HSE06 on r2SCAN geometries gives a Ga atom (bonded to 4 O at 1.78 to 1.96 Å) in a-InGaZnO₄ (low density, 4.75 g/cc) (no defects, quench #6) (remark: such values missed their lab check; a learned potential made the glass) a ⁷¹Ga quadrupole coupling C_Q (eQV_zz/h) of -29.2 MHz.